Simulation summary

cubic Mn24Al5 (I-43m, no. 217) by r²SCAN → net moment 0.00 μB/atom
SrP (P-62m) by r²SCAN → energy given off on taking up O2 8.53 eV per molecule, mass that the first step takes up as O2 18.0 %
tetragonal Ti2CrRh (201) surface (P4/mmm, no. 123) by r²SCAN → work function 3.71 eV
monoclinic Sc5GeS5 (C2/m, no. 12) by r²SCAN → energy of formation -1.98 eV/atom
orthorhombic SrSbF5 (Pbcm, no. 57), ion: F, by: vacancy, directions: 1 by a learned potential (on structures that it relaxed and DFT didn't) → migration barrier for F by vacancies along the easiest path, by a learned potential 0.26 eV
orthorhombic NaHgPO4 (Cmcm, no. 63) by r²SCAN → shear modulus 36 GPa, Young's modulus 93 GPa
CsCa(NO2)3 (R3) by AFQMC on cohesion (with the RPA's size correction) → cohesive energy by AFQMC 4.13 eV per atom, share of the cohesive energy that comes from correlation 56 %
tetragonal Mn5Co3 (001) surface (P4/mmm, no. 123) by r²SCAN → surface energy 1.85 J/m2